Computed values

Formula	Symmetry	Case	experiment	Functional	Remark	net magnetic moment μ [Bohr magnetons per atom]
Cu4Ga2O7	P63/mmc, hexagonal	-	-	PBE+D4+U	-	0.3
RhCo2	P-3m1, trigonal	-	-	LDA	-	1.1
Co4OF6	Ccce, orthorhombic	-	-	PBE+U	-	0.0
MnFePd6	Fm-3m	-1.5% biaxial strain in the (001) plane	-	PBE	-	1.1
LiFeSnO4	Imma	-	-	PBE+U	-	0.0
RbCuScN2	P-4m2	+3% uniaxial strain along [100]	-	HSE06	-	0.2
Mn2Rh2SbPb3	Pm, monoclinic	-	-	PBE	-	0.0
L12 Ni3Pt	-	-	saturation moment per atom 0.38 μB (Cu3Au type (L1_2), ordered, annealed, ordered; extrapolated to 0 K)	r2SCAN	-	0.7
NaFeF3	Cmcm	-	-	PBEsol	-	0.8
H2MnFeO4	Pmc21, orthorhombic	-1.5% uniaxial deformation along [010], cell otherwise fixed	-	r2SCAN	-	0.1
Zr3Co3Ge2Si	P-6, hexagonal	-	-	r2SCAN	doubtful	0.3
Ba2MnGe3	Fddd, orthorhombic	-	-	PBE	-	0.6